First-principles data

## orthorhombic K<sub>2</sub>Pd<sub>3</sub>S<sub>4</sub> (Fddd)
DFT (r2SCAN) results
Fröhlich electron-phonon coupling parameter for holes: 4.87
h⁺ polaron binding energy: 80 meV

## Ni4GeVO8 (I-4m2)
DFT (r2SCAN) results
Néel transition temperature: 141 K
molecular-field ordering temperature: 216 K
paramagnetic Curie temperature θ<sub>p</sub>: -22 K
magnon bandwidth: 270 meV
maximum magnon velocity: 6.4 km/s

## orthorhombic CrF<sub>6</sub>Ra<sub>2</sub> (Cmce)
r²SCAN + SOC results
Cr orbital magnetic moment (spin quantization axis along b): -0.014 Bohr magnetons

## BiMg2O2(PO4) (Pnma), V on Mg's site, site 4c at 0.41 0.25 0.8, in the growth that favours it most
r²SCAN with HSE06 band edges results
formation energy (charge +3, Fermi level at VBM): -4.76 eV
formation energy (charge +2, Fermi level at VBM): -3.28 eV
formation energy (charge +1, Fermi level at VBM): -1.11 eV
formation energy (charge 0, Fermi level at VBM): 2.25 eV
formation energy (charge -1, Fermi level at VBM): 7.47 eV

## orthorhombic-II HfO<sub>2</sub>, hafnium-site tantalum, under the most favorable growth conditions for the defect
r²SCAN with HSE06 band edges results
remark: further charges may be stable
defect formation energy at mid-gap: -0.60 eV

## SrLa2WO7 (P21/c)
DFT (r2SCAN) results
electron-polaron mass m<sub>pol</sub>: 12 m0

## monoclinic AgBa<sub>6</sub>Bi<sub>2</sub>I<sub>3</sub> (C2/m)
r²SCAN+rVV10 results
E above hull: 41 meV/atom
E<sub>coh</sub>: 3.49 eV/atom
D(E<sub>F</sub>): 0.35 per eV per atom
band value of the electronic specific heat coefficient: 9.8 mJ/(mol K²)
calculated density: 5.38 g/cm³
DFT+SOC formation energy: -1.319 eV/atom

## tetragonal AuPd<sub>3</sub> (I4/mmm), 197Au Mössbauer effect
DFT (r2SCAN) results
gold quadrupole splitting Δ: 0.14 mm/s
zz component of the Au electric-field-gradient tensor in its principal axis system: 1.30 ×10²¹ V/m²
quadrupole asymmetry parameter for gold: 0.00

## monoclinic AuBr<sub>6</sub>Cu<sub>2</sub>Rb<sub>2</sub> (C2/m), 197Au Mössbauer effect
r²SCAN+rVV10 results
gold quadrupole splitting Δ: 1.93 mm/s
zz component of the Au electric-field-gradient tensor in its principal axis system: 18.2 ×10²¹ V/m²
quadrupole asymmetry parameter for gold: 0.02

## orthorhombic Hf<sub>6</sub>IrRh<sub>5</sub> (Immm), 193Ir Mössbauer effect
DFT (r2SCAN) results
iridium quadrupole splitting Δ: -0.11 mm/s

## AgIrF5 (C2/c)
DFT (r2SCAN) results
size of the spin moment per iridium atom with spin-orbit interaction included: 0.27 Bohr magnetons

## monoclinic BiIrSb (P2<sub>1</sub>/c), 193Ir Mössbauer effect
DFT (r2SCAN) results
iridium quadrupole splitting Δ: 1.88 mm/s
zz component of the Ir electric-field-gradient tensor in its principal axis system: 11.8 ×10²¹ V/m²
quadrupole asymmetry parameter for iridium: 0.47

## orthorhombic AlCo<sub>6</sub>Fe<sub>5</sub> (Immm)
r²SCAN + SOC results
MAE/V: 0.20 MJ/m³
magnetocrystalline energy: 0.015 meV per magnetic atom
anisotropy field: 0.23 T
magnetic hardness parameter √(K/(μ₀M_s²)): 0.24
theoretical limit of the magnetic energy product (BH)_max: 348 kJ/m³

## trigonal Ga<sub>2</sub>NiSe<sub>4</sub> (P-3m1)
r²SCAN+rVV10 results
square root of the per-axis mean-square displacement (MSD) of Ni at 298 K: 0.099 Å
square root of the per-axis mean-square displacement (MSD) of Ga at 298 K: 0.099 Å
square root of the per-axis mean-square displacement (MSD) of Se at 298 K: 0.095 Å

## monoclinic LiNa<sub>2</sub>NpS<sub>4</sub> (P2/m)
r²SCAN shifted to the HSE06 gap results
linear absorption coefficient (direct transitions, 589 nm): 11 per μm

## tetragonal In<sub>7</sub>Pt<sub>2</sub>Sr (I4/mmm)
DFT (r2SCAN) results
zz component of the Pt electric-field-gradient tensor in its principal axis system: 2.95 ×10²¹ V/m²
quadrupole asymmetry parameter for platinum: 0.00

## hexagonal AlNi<sub>12</sub>V<sub>3</sub> (P-6m2)
r²SCAN + SOC results
MAE/V: -0.072 MJ/m³
magnetocrystalline energy: -0.039 meV per magnetic atom

## monoclinic CFe<sub>2</sub>Ge<sub>2</sub>Sr<sub>2</sub> (C2/m)
r²SCAN + SOC results
μ<sub>orb</sub> of Fe (spins ∥ [1 0 0.96]): 0.054 Bohr magnetons
μ<sub>orb</sub> of Ge (spins ∥ [1 0 0.96]): 0.000 Bohr magnetons
Fe orbital magnetic moment (spin quantization axis along b): 0.034 Bohr magnetons
Ge orbital magnetic moment (spin quantization axis along b): 0.004 Bohr magnetons

## monoclinic Se<sub>4</sub>Ti<sub>2</sub>Zr (C2/m)
DFT (r2SCAN) results
Curie temperature T<sub>C</sub>: 177 K

## tetragonal AuMgPtZn (I-4m2)
DFT (r2SCAN) results
zz component of the Au electric-field-gradient tensor in its principal axis system: 17.5 ×10²¹ V/m²
quadrupole asymmetry parameter for gold: 0.00
unsigned quadrupole coupling constant (QCC) of Au: 231 MHz
maximum gold nuclear quadrupole resonance (NQR) frequency: 115 MHz

## monoclinic Ba<sub>6</sub>In<sub>2</sub>Pt (P2<sub>1</sub>/c)
DFT (r2SCAN) results
zz component of the Pt electric-field-gradient tensor in its principal axis system: -5.52 ×10²¹ V/m²
quadrupole asymmetry parameter for platinum: 0.89

## orthorhombic AgBi<sub>2</sub>O<sub>8</sub>Ru (Cmmm)
DFT (r2SCAN) results
square root of the per-axis mean-square displacement (MSD) of Ag at 298 K: 0.081 Å
square root of the per-axis mean-square displacement (MSD) of Bi at 298 K: 0.072 Å
square root of the per-axis mean-square displacement (MSD) of Ru at 298 K: 0.063 Å
square root of the per-axis mean-square displacement (MSD) of O at 298 K: 0.096 Å

## GeBi<sub>2</sub>Te<sub>4</sub>/MoSeTe heterobilayer
r²SCAN+rVV10 with HSE06 band edges results
remark: this method failed a lab check: barrier for holes
E<sub>v</sub>(bottom layer) - E<sub>v</sub>(top layer): 0.243 eV

## Hg2Sb3I (C2/c)
r²SCAN+rVV10 results
zz component of the Hg electric-field-gradient tensor in its principal axis system: -52.5 ×10²¹ V/m²
quadrupole asymmetry parameter for mercury: 0.17
unsigned quadrupole coupling constant (QCC) of Hg: 492 MHz
maximum mercury nuclear quadrupole resonance (NQR) frequency: 247 MHz

## Zr2B (R3m)
DFT (r2SCAN) results
interstitial electron count per f.u.: 0.04

## PdS<sub>2</sub>/SnSe<sub>2</sub> heterobilayer
r²SCAN+rVV10 with HSE06 band edges results
remark: this method failed a lab check: barrier for holes
E<sub>v</sub>(bottom layer) - E<sub>v</sub>(top layer): -0.257 eV

## tetragonal Ca<sub>2</sub>Ir<sub>3</sub>RhSn<sub>4</sub> (P-4m2)
DFT (r2SCAN) results
zz component of the Rh electric-field-gradient tensor in its principal axis system: 2.02 ×10²¹ V/m²

## tetragonal Be<sub>5</sub>Se<sub>2</sub>Te<sub>3</sub> (I-4m2)
DFT (r2SCAN) results
largest component of the Pockels tensor: 0.34 pm/V
(n³r)_max: 5.58 pm/V
max. EO figure of merit n³r/ε<sub>r</sub> (ε<sub>r</sub> parallel to the field): 0.68 pm/V

## orthorhombic Au<sub>2</sub>CaSiTe<sub>4</sub> (I222), 197Au Mössbauer effect
r²SCAN+rVV10 results
gold quadrupole splitting Δ: -4.14 mm/s
zz component of the Au electric-field-gradient tensor in its principal axis system: -39.0 ×10²¹ V/m²
quadrupole asymmetry parameter for gold: 0.06

## P-4m2 AlGaAs2(112) [zincblende (110)] on I23 Bi12GeO20(110)
r²SCAN+rVV10 with HSE06 band edges results
remark: this method missed its lab check
E<sub>c</sub>(film) - E<sub>c</sub>(substrate): 0.01 eV

## orthorhombic GeO (Pmn2<sub>1</sub>)
r²SCAN+rVV10 results
square root of the per-axis mean-square displacement (MSD) of Ge at 298 K: 0.100 Å
square root of the per-axis mean-square displacement (MSD) of O at 298 K: 0.108 Å

## saltonseaite (Cl<sub>6</sub>K<sub>3</sub>MnNa)
r²SCAN + SOC results
Mn orbital moment for magnetization along the c axis: 0.005 Bohr magnetons
Mn orbital magnetic moment (spin quantization axis along a): 0.005 Bohr magnetons